1. ScMoCo2SiAs (space group Pmn21, no. 31): HSE06 calculated band gap 0.00 eV
2. LiCuO2 (space group C2/m, no. 12), non-spin-polarized: r²SCAN+U+rVV10 density 4.57 g/cm³